HSE06 run on CuNa₂CsS₂ [#107], neutral vacancy on the S sublattice (V_S) (site 2 of 2), 30-atom simulation cell, with respect to the elemental phases (remark: doubtful: it includes the strain energy of another functional's geometry) finished: E_form = 3.81 eV
OFR2 run on TcNa₂I₆ [#148] finished: density of states within about 0.4 eV of the Fermi energy = 0.847 states/eV per atom
r2SCAN+rVV10+SOC run on La8Pt5AuPb2 [Fmm2] (remark: doubtful: it includes the strain energy of another functional's geometry) finished: E_f = -1.01 eV per atom
r2SCAN run on Li4Si2SeS5 [Cm] finished: cell volume per atom = 20.3 A^3/atom